Computed values

According to SG4, Pt8Te7Se [R3m] (remark: doubtful: it includes the strain energy of another functional's geometry) has a formation energy of -0.32 eV per atom.

According to r²SCAN, Li2TlMnBr6 [P-1] has a formation energy of -1.37 eV per atom.

According to r2SCAN+D3(BJ)-ATM, Sc3LaI4Br4 [#8] has a formation energy of -1.77 eV per atom.

At the r²SCAN level, Ag3RbSe2 [#164] shows a formation energy of -0.50 eV per atom.